DFT results

At the r2SCAN+rVV10 level, the (201) Au4InSb3 surface (space group Cmmm) shows a surface energy per unit area of 0.65 J/m².
According to r2SCAN+rVV10, the (010) In5As3Se3 surface (space group Cm) has a surface energy per unit area of 0.63 J/m².
At the DFT-r2SCAN level, the (13-1) monoclinic Cu2GeS3 surface (space group Cc) (remark: may be polar) shows a surface energy per unit area of 0.46 J/m².
According to DFT-r2SCAN, the (010) Sr2Ag5Cd5 surface (space group Cmmm) has a surface energy per unit area of 0.73 J/m².
According to DFT-r2SCAN, the (103) Ca2GeO4 surface (space group P21/c) has a surface energy per unit area of 0.89 J/m².
According to r2SCAN+rVV10, the (210) surface of Zn4SeS3 (space group P-43m) has a surface energy per unit area of 1.02 J/m².
At the r2SCAN+rVV10 level, the (10-11) surface of RbAlF4 (space group P-62m) shows a surface energy per unit area of 0.55 J/m².
According to r2SCAN+rVV10, the (210) LiCaBi surface (space group Pnma) has a surface energy per unit area of 0.73 J/m².
At the DFT-r2SCAN level, the (150) ThAl4Si2 surface (space group Cmmm) shows a surface energy per unit area of 1.02 J/m².
At the r2SCAN+rVV10 level, the (100) epsilon-CoSi surface (non-spin-polarized) shows a surface energy per unit area of 2.42 J/m².
At the DFT-r2SCAN level, the (001) Fe2Co4GaSi surface (space group P4/mmm) shows a surface energy per unit area of 2.81 J/m².
At the DFT-r2SCAN level, the (010) Sr2TmNbO6 surface (space group Imm2) (remark: perhaps lowered by a distortion) shows a surface energy per unit area of 1.10 J/m².
At the DFT-r2SCAN level, the (312) Ti4GeSi7 surface (space group I212121) shows a surface energy per unit area of 1.76 J/m².
At the r2SCAN+U level, the (100) surface of Sr3Ga2P4 (space group C2/c) shows a surface energy per unit area of 0.66 J/m².
At the DFT-r2SCAN level, the (110) Fe6BC surface (space group Pmc21) shows a surface energy per unit area of 2.28 J/m².
According to DFT-r2SCAN, the (100) trirutile ZnSb2O6 surface has a surface energy per unit area of 1.33 J/m².
At the DFT-r2SCAN level, the (01-12) surface of BaBAsO5 (space group P3121) shows a surface energy per unit area of 0.70 J/m².
At the DFT-PBEsol level, the (01-12) Pd3Ge4 surface (space group R-3m) shows a surface energy per unit area of 1.00 J/m².
At the DFT-r2SCAN level, the (106) ZnInGeAs3 surface (space group I-42d) shows a surface energy per unit area of 0.66 J/m².
At the DFT-r2SCAN level, the (0001) Fe6SiB2 surface (space group P-62m) shows a surface energy per unit area of 2.14 J/m².
At the DFT-r2SCAN level, the (11-20) BaAg2Zn3 surface (space group P6/mmm) shows a surface energy per unit area of 0.67 J/m².
At the DFT-r2SCAN level, the (2-10) Lu4Hf3O12 surface (space group P-1) shows a surface energy per unit area of 1.23 J/m².
According to DFT-r2SCAN, the (201) tetragonal NiZn surface (non-spin-polarized) has a surface energy per unit area of 1.93 J/m².
At the DFT-r2SCAN level, the (100) antiperovskite Mn3CuN surface shows a surface energy per unit area of 1.56 J/m².
At the DFT-r2SCAN level, the (21-31) Mg3IrO6 surface (space group R-3) (remark: may be polar) shows a surface energy per unit area of 1.39 J/m².
At the DFT-r2SCAN level, the (11-20) surface of Sr6MgZr(BO3)6 (space group R-3) shows a surface energy per unit area of 0.94 J/m².
According to r2SCAN+U, the (31-1) Ca2Ti3O8 surface (space group C2/m) has a surface energy per unit area of 0.77 J/m².
At the DFT-r2SCAN level, the (012) Mg3Ag2Ga9 surface (space group Immm) (remark: perhaps lowered by a distortion) shows a surface energy per unit area of 0.70 J/m².
According to DFT-r2SCAN, the (101) AgCuZnSnSe4 surface (space group I-4) has a surface energy per unit area of 0.34 J/m².
According to DFT-r2SCAN, the (100) surface of tetragonal Na3PS4 (space group P-421c) has a surface energy per unit area of 0.32 J/m².
At the r2SCAN+rVV10 level, the (130) Hg2ZnSe3 surface (space group Imm2) shows a surface energy per unit area of 0.37 J/m².
At the DFT-r2SCAN level, the (001) surface of Hg3ZnTe4 (space group I-42m) shows a surface energy per unit area of 0.16 J/m².